DFT results

With optB88-vdW//r²SCAN+rVV10, we obtain for tetrakis(dimethylamido)molybdenum adsorbed on a full inhibitor layer of acetic acid (bound by AcOH + OH* → C2H3O2* + H2O; 3.4 per nm²), less one molecule per cell, on amorphous SiO2 surface bearing 4.1 OH groups per nm² (surface cell area 1.45 nm²) (remark: not checked against measurements; one patch of a glass that a learned potential made; the slab has a lower form) a molecular adsorption energy (negative if bound) of -0.98 eV.

With optB88-vdW//r²SCAN+rVV10, we obtain for HfCl4 adsorbed on a full inhibitor layer of ethanethiol (bound by EtSH → C2H5S* + ½ H2; 6.3 per nm²) on bare Ru(0001) (1.57 nm² cell) (remark: not checked against measurements) a molecular adsorption energy (negative if bound) of -0.43 eV.